- amorphous oxide with a metal composition of In:Ga:Zn = 3:1:1, O atom (bonded to 3 In and 1 Zn; 3.64 Å from the defect) at interstitial H (charge -1; as H on metal; nearest metals In at 1.8 Å, In at 2.2 Å, In at 2.8 Å, Ga at 3.6 Å and In at 3.6 Å): r2SCAN (remark: such values missed their lab check; a learned potential made the glass; the structure isn't a minimum in HSE06; usually not the lowest form at this charge; includes a lasting rearrangement of the glass) ¹⁷O C_Q 3.81 MHz, η_Q 0.40
- a-InGaO (In:Ga = 1:1), O atom (bonded to 1 In and 2 Ga; 3.53 Å from the defect) at an O vacancy (charge +2; the missing O was bonded to 2 In and 2 Ga; nearest metals Ga at 2.0 Å, Ga at 2.1 Å, In at 2.4 Å, In at 2.5 Å and Ga at 3.2 Å): LAK on r²SCAN geometries (remark: such values missed their lab check; a learned potential made the glass) ¹⁷O C_Q 2.72 MHz
- amorphous In-Ga-Zn oxide (In:Ga:Zn = 1:4:1), O atom (bonded to 1 In and 3 Ga; to 1 In and 2 Ga without the defect; 3.44 Å from the defect) at an O vacancy (charge 0; the missing O was bonded to 2 Ga; nearest metals Ga at 1.7 Å, Ga at 1.7 Å, Zn at 2.7 Å, Ga at 2.9 Å and Zn at 3.1 Å): r2SCAN (remark: such values missed their lab check; a learned potential made the glass) ¹⁷O C_Q 2.27 MHz, η_Q 0.81
- amorphous oxide with a metal composition of In:Ga:Zn = 2:3:1, O atom (bonded to 1 In and 2 Ga; 3.22 Å from the defect) at an O vacancy (charge 0; the missing O was bonded to 1 In and 2 Ga; nearest metals Ga at 1.6 Å, In at 1.7 Å, Ga at 2.2 Å, Zn at 2.9 Å and In at 3.1 Å): r2SCAN (remark: such values missed their lab check; a learned potential made the glass) ¹⁷O C_Q 4.97 MHz, η_Q 0.23